Simulation summary

## W2C (space group P-31m), Rh migration by the interstitial mechanism
RPBE on r²SCAN geometries results
remark: not checked against measurements
migration energy in the (001) plane: 1.43 eV
Em (3D): 2.36 eV
highest saddle-point energy along the Rh diffusion path relative to bulk Rh: 5.46 eV

## HfC (space group Fm-3m), Ni migration by the vacancy mechanism, on C's site, paired with a vacancy of C
PBEsol on r²SCAN geometries results
remark: not checked against measurements; activation energies built on it missed their lab check
Em (3D): 3.01 eV
maximum saddle-point energy of the dopant-moving jumps, with the lowest dopant–vacancy pair as zero: 1.26 eV

## bixbyite indium sesquioxide, tin-vacancy pair (SnIn–VIn), on the In site with 6 O neighbours at a mean 2.18 Å and the In site with 6 O neighbours at a mean 2.19 Å, net spin 1 μB at charge +1 and 0 μB at charge 0
DD-r²SCAN results
remark: one charge is never the lowest (negative U)
donor level (+/0) above Ev: 2.35 eV
donor level (+/0) below Ec: 1.16 eV

## pristine rhodium (111) substrate, C atom (bonded to H, 2 C and Zr; one of 5 alike) of intact adsorbed ZrCp(NMe2)3, coverage 1.01 per nm²
RPBE ΔSCF on r²SCAN+rVV10 geometries results
remark: not checked against measurements; the hole is probably overscreened in this small cell; a charge-transfer final state, so the main line may lie higher
core-level C 1s binding-energy shift (relative to C bonded to H, 2 C and Zr in gaseous ZrCp(NMe2)3, after adding the adsorbate-free surface's work function): 0.19 eV

## an adlayer of atomic C on Al-terminated Ni2Al3(10-11), 1.21 nm² cell
RPBE//rev-vdW-DF2 results
remark: not checked against measurements; the surface itself rearranges; at best metastable in rev-vdW-DF2; lies above a mixture of thinner and denser layers in rev-vdW-DF2
integral formation energy per adsorbate at 10.8 nm⁻², CH4(g)/H2(g) references: 2.47 eV

## rhombohedral InGaZnO4 (R3m) with Ce substituting for 11.1% of the In (1.4×10²¹ dopants per cm³), crystal with Ga and Zn in separate layers, periodic array of neutral dopants, at the undoped r2SCAN lattice, no spin-orbit coupling
LAK on r²SCAN geometries results
remark: not checked against measurements; dopant states pin the Fermi level, so the carrier count is an estimate
EF − E_CBM: 0.671 eV

## InP (indium(III) phosphide) (space group #216), ordered alloy formed by replacing 1 out of every 8 In atoms with Al, neutral In7AlP8 cell of symmetry F-43m, in shear on (111) along [11-2], other stresses relaxed
RPBE results
shear stress based on instantaneous area at a shear strain γ of 1.4%: 0.35 GPa
shear stress based on instantaneous area at a shear strain γ of 3.5%: 0.86 GPa
shear stress based on instantaneous area at a shear strain γ of 7%: 1.61 GPa
shear stress based on instantaneous area at a shear strain γ of 10.5%: 2.27 GPa
shear stress based on instantaneous area at a shear strain γ of 14%: 2.83 GPa
shear stress based on instantaneous area at a shear strain γ of 17.5%: 3.30 GPa

## amorphous oxide of In and Ga in the atomic ratio 1:2, O atom (bonded to 2 In and 1 Ga; 2.82 Å from the defect) at an O vacancy (charge 0; the missing O was bonded to 1 In and 2 Ga; nearest metals In at 1.7 Å, Ga at 1.8 Å, Ga at 2.8 Å, Ga at 3.1 Å and In at 3.3 Å)
DFT (r2SCAN) results
remark: not checked against measurements; a learned potential made the glass; includes a lasting rearrangement of the glass; with the core hole its sign may differ
initial-state O 1s core-level shift (CLS) from the mean O binding energy in the defect-free film: -0.01 eV
initial-state O 1s core-level shift (CLS) from the same atom's binding energy in the pristine structure: 0.25 eV

## low-density amorphous InGaZnO4 (5.24 g/cm³), Ga atom (bonded to 4 O; 3.69 Å from the defect) at interstitial H (charge +1; as a hydroxyl; nearest metals Zn at 2.5 Å, Zn at 2.6 Å, Ga at 3.3 Å, Zn at 3.4 Å and In at 3.4 Å)
LAK on r²SCAN geometries results
remark: such values missed their lab check; a learned potential made the glass; includes a lasting rearrangement of the glass
⁷¹Ga quadrupole coupling constant (C_Q): -30.0 MHz

## SiH2CH3 on Ni/Si-terminated NiSi(111) with 1.9 dmap nm⁻² preadsorbed, 1.54 nm² cell, dmap: 1-dimethylamino-2-propoxide
rev-vdW-DF2 results
remark: the layer has a lower arrangement that the search missed
q_Bader(ads): -0.08 e
change in surface work function after adsorption: 0.59 eV
harmonic ν_max of the adsorbate: 3008 cm-1

## A-lanthanum(III) oxide, germanium-vacancy pair (GeLa–VO), charge 0, spin 1/2, on the O site with 4 La at a mean 2.39 Å, about Cs symmetry, nucleus: La with 6 O at 2.32 to 2.84 Å, 3.91 Å from the atom with the most spin
hybrid DFT (HSE06) results
remark: this charge is never the stable one; the isotropic part lacks core polarization
smallest-magnitude principal value of the ¹³⁹La hyperfine tensor: 131 MHz
intermediate-magnitude principal value of the ¹³⁹La hyperfine tensor: 131 MHz
largest-magnitude principal value of the HFC tensor A(¹³⁹La): 155 MHz

## bare Al(111), ordered monolayer of the alkyne C20H38 (R-C≡CH → RCC* + ½ H2, R = octadecyl), 4.15 molecules per nm², 2 per cell
optB88-vdW on rev-vdW-DF2 geometries results
remark: this kind of calculation missed its lab check; such changes were mostly too negative; noisy by about 0.05 eV; a thicker slab binds a little more weakly
WF shift vs. uncoated substrate: -0.98 eV

## gaseous PH2(NiPr2), name: (diisopropylamino)phosphine
binary-encounter-Bethe (BEB) theory on G0W0 levels//ωB97X-D3(BJ) results
remark: not checked against measurements
total electron impact ionisation cross-section at 70 eV: 24.6 Å²
total electron impact ionisation cross-section at 100 eV: 23.7 Å²
total electron impact ionisation cross-section at 200 eV: 18.4 Å²
total electron impact ionisation cross-section at 500 eV: 10.7 Å²
total electron impact ionisation cross-section at 1000 eV: 6.41 Å²

## GaP (gallium(III) phosphide), migration of the Hf_Ga–V_Ga pair, path: the lowest for long-range travel, charge -2
DFT (r2SCAN) results
remark: not checked against measurements
migration energy barrier: 2.13 eV

## antiparallel bilayer of CdCl2 on GaSe midway between AbbA BaC and AbbA CbA stacking, sites lettered from the bottom, anions in capitals, strained to a common lattice
rev-vdW-DF2 results
remark: not checked against measurements; sensitive to the choice of valence shells
stacking energy relative to AbbA BaC: 12.10 meV per unit cell
spacing of the atomic planes bounding the van der Waals gap: 3.231 angstrom

## outward hopping of O at the Sc termination of ScSi(010), axes c < a < b, 1.7 O atoms/nm², from its most stable site up to 2.15 Å deep to that on the surface
r²SCAN+rVV10 on rescaled rev-vdW-DF2 geometries results
remark: not checked against measurements; run without spin, though it may be magnetic
energy barrier for the entire pathway, neglecting zero-point vibrational energy: 1.41 eV